DFT results

compound	system	functional	remark	transition level below conduction band (0/-1) [eV]	transition level below conduction band (-1/-2) [eV]	transition level above valence band (0/-2) [eV]	transition level above valence band (0/-1) [eV]	transition level above valence band (-1/-2) [eV]
oxygen interstitial (O_i) in amorphous In-Ga oxide with In:Ga = 1:1	at a site where it rests at charge 0 as a peroxide ion, with O bonded to Ga at 1.94 Å, In at 2.27 Å, and O bonded to Ga at 1.89 Å, Ga at 2.07 Å	HSE06 (relaxed in HSE06)	a learned potential made the glass; not checked against measurements, and a related check on crystals missed; one site in one model	0.17	1.15	2.00	2.49	1.51